## otherwise H-saturated Si(110) surface, gain peak (mostly the antisymmetric C-H stretch of CH3 bonded to Si) in the infrared difference spectrum (after less before, reacting groups only, field normal to the surface, 20 cm-1 line width) of the step SiH3CH3(g) → SiH2CH3* + H* (at two bonded surface atoms (bare Si and bare Si)), 1.3 nm² cell
r²SCAN+rVV10 results
remark: the product may have lower forms
harmonic vibrational wavenumber ν̃: 3107 1/cm

## α-cristobalite SiO2(101) at a coverage of 4.9 NH2 nm⁻², band of the twist of CH2 bonded to C and N (3 modes per cell) at the reacting site after the step N-H* + Hf(NEtMe)4 → N-Hf(NEtMe)3* + HNEtMe, 1.6 nm² cell
PBEsol results
remark: such values missed their lab check in r2SCAN+rVV10; one of several forms of this termination; the product may have lower forms
intensity-weighted mean harmonic frequency: 1270 1/cm